When the Rh-Pd-Cu-Al compound RhPdCuAl (F-43m) (at 3 GPa) is calculated with SOGGA, the volume per atom is 12.8 Å^3/atom.
When NaAg3ZrTe4 (P-43m) is calculated with DFT-r2SCAN, the volume per atom is 32.8 Å^3/atom.
When LuBa$_2$PO$_6$ (Fm-3m) (on the lattice of Ba2LuSbO6) is calculated with DFT-r2SCAN, the frequency of the lowest Γ-point optical mode (negative values denote imaginary frequencies) is -86.90 1/cm, the average high-frequency dielectric constant is 4.174, the long-wavelength index of refraction (isotropic average) is 2.043 and the Δn (n$_e$ − n$_o$) is 0.000.
We ran HISS on the La-Ni-Ga compound LaNi$_2$Ga (R-3m) (on the lattice of LaNi2Si) and found that its mean magnitude of the group velocity on the Fermi surface is 5.039 10⁵ m/s.
When NbZrC (niobium zirconium carbide) (P3m1) is calculated with DFT-r2SCAN, the ρ$_{calc}$ is 7.021 g/cm^3, the nearest-neighbor distance averaged over all atoms is 2.238 Å, the unit-cell edge length a is 3.214 Å, the unit-cell edge length c is 5.185 Å and the average Zr-site bond length (3 nearest neighbors) is 2.308 Å.
When Pb$_2$SeBr$_2$ (R-3m) is calculated with rVV10, the frequency of the lowest Γ-point optical mode (negative values denote imaginary frequencies) is 39.61 1/cm.
When LuTaN$_2$ (lutetium tantalum nitride) (P6$_3$/mmc) is calculated with DFT-r2SCAN, the ρ$_{calc}$ is 13.80 g/cm^3, the nearest-neighbor distance averaged over all atoms is 2.249 Å, the unit-cell edge length a is 3.131 Å, the unit-cell edge length c is 10.88 Å and the average Ta-site bond length (6 nearest neighbors) is 2.236 Å.
We ran PET-OMAD-S (machine-learned potential) on Zr$_4$Hf$_2$B$_3$C (C2) and found that its volume per atom is 16.3 Å^3/atom.
When the Ni-Cu-Al compound Ni$_5$CuAl$_4$ (P4/mmm) is calculated with DFT-PBEsol, the frequency of the lowest Γ-point optical mode (negative values denote imaginary frequencies) is 96.87 1/cm, the ab-plane electron-phonon resistivity at room temperature is 5.912 μΩ-cm, the c-axis resistivity due to electron-phonon scattering at room temperature is 8.958 μΩ-cm, the λ is 0.207 and the average distance an electron travels between collisions at room temperature is 17.06 nm.
When VPSe (Immm) is calculated with DFT-r2SCAN (remark: doubtful), the volume per atom is 15.5 Å^3/atom.
We ran DFT-r2SCAN on the Zr-Pt-Ga compound ZrPtGa$_5$ (P4/mmm) and found that its volume per atom is 17.3 Å^3/atom.
We ran DFT-HSE06 on TiHf$_3$Mo$_2$C$_3$ (titanium hafnium molybdenum carbide) (P3m1) and found that its density of states N(E) averaged over approximately E$_F$ ± 0.2 eV is 0.519 states/eV per atom.
When Zn3InAlSe6 (R3) is calculated with DFT-r2SCAN, the average high-frequency dielectric constant is 6.188 and the long-wavelength index of refraction (isotropic average) is 2.487.
When Ba4AuGa (P4/mmm) is calculated with DFT-HSE06, the formation energy from the elements is -0.37 eV atom⁻¹.
When SnTi$_2$S$_5$Se (P3m1) is calculated with r2SCAN+rVV10, the volume per atom is 21.1 Å^3/atom.
We ran optPBE-vdW on Ba$_2$ScBiO$_6$ (barium scandium bismuth oxide) (R-3) (remark: doubtful) and found that its m$_h$* (harmonic average over directions) is 2.046 m_0.